Computed values

r²SCAN gives Mg4Rh3Au(101) surface in I4/mmm a surface formation energy of 1.68 J m-2. r²SCAN predicts that Ni2Rh7(10-10) surface in P-31m has a surface formation energy of 2.45 J m-2. r2SCAN+rVV10 gives the (101) surface of tetragonal Na3PS4 in P-421c (remark: may be polar) a surface formation energy of 0.69 J m-2. r²SCAN predicts that the (111) surface of Hf2Co in Fd-3m (no spin) has a surface formation energy of 2.04 J m-2. r²SCAN predicts that Li2Mg3Si2(0001) surface in R-3m has a surface formation energy of 0.79 J m-2. r²SCAN predicts that ScZr2N3(10-12) surface in P-3m1 has a surface formation energy of 1.55 J m-2. r2SCAN+rVV10 predicts that RbLa(SeO3)2(22-1) surface in C2/c (remark: perhaps lowered by a distortion) has a surface formation energy of 0.48 J m-2. r²SCAN predicts that chalcopyrite ZnSnP2(213) surface in I-42d (remark: may be polar) has a surface formation energy of 0.98 J m-2. r²SCAN predicts that stannite-type CuZn2GaSe4(102) surface has a surface formation energy of 0.45 J m-2. r2SCAN+rVV10 predicts that the (1-21) surface plane of švenekite (CaH4As2O8) has a surface formation energy of 0.53 J m-2. r²SCAN predicts that Ni7Pd(100) surface in Fm-3m has a surface formation energy of 2.33 J m-2. r2SCAN+U predicts that In3CrF6(12-32) surface in R-3 has a surface formation energy of 0.18 J m-2. r²SCAN gives RbIn4(103) surface in I4/mmm a surface formation energy of 0.51 J m-2. r²SCAN predicts that Cu3Be(110) surface in P4/mmm has a surface formation energy of 1.85 J m-2. r²SCAN predicts that Ba3CrN3(11-22) surface in P63/m (no spin) has a surface formation energy of 0.63 J m-2. r²SCAN gives MnPd2(210) surface in Pnma a surface formation energy of 1.53 J m-2. r²SCAN predicts that HfZrSb(112) surface in I4/mmm has a surface formation energy of 1.33 J m-2. r²SCAN gives double perovskite Ba2ScNbO6(100) surface a surface formation energy of 1.18 J m-2. r2SCAN+rVV10 predicts that the (010) surface of Al2SnO4 in Ama2 has a surface formation energy of 1.20 J m-2. r2SCAN+rVV10 gives Cu2BeI4(100) surface in I-42m a surface formation energy of 0.28 J m-2. r2SCAN+rVV10 gives Pb4Ti2Sb2O13(011) surface in P1 (remark: may be polar) a surface formation energy of 1.22 J m-2. r2SCAN+rVV10 gives HgSbAs(010) surface in I212121 (remark: perhaps lowered by a distortion) a surface formation energy of 0.43 J m-2. r²SCAN gives Sc4Os7Ge6(110) surface in Im-3m a surface formation energy of 1.85 J m-2. r²SCAN gives the (100) surface of BeCdGe2P4 in I-4 a surface formation energy of 0.74 J m-2. r2SCAN+rVV10 predicts that Nd3Ni2Al5(110) surface in P4/mbm (no spin) has a surface formation energy of 1.45 J m-2. r²SCAN predicts that the (210) surface of TiWN2 in P4/mmm (remark: perhaps lowered by a distortion) has a surface formation energy of 1.23 J m-2. r2SCAN+rVV10 gives CdSbAs(13-1) surface in C2 a surface formation energy of 0.58 J m-2. r²SCAN predicts that G-phase Hf6Co16Si7(110) surface has a surface formation energy of 2.47 J m-2. r²SCAN gives Au2ZrAl(100) surface in Pmmn a surface formation energy of 1.37 J m-2. r²SCAN gives InTi4N3(10-12) surface in P63/mmc a surface formation energy of 1.94 J m-2. r²SCAN gives the (12-32) surface of Li6CuGa2 in R-3m (remark: perhaps lowered by a distortion) a surface formation energy of 0.64 J m-2. r²SCAN gives Fe3Ir2(107) surface in I4/mmm a surface formation energy of 2.49 J m-2.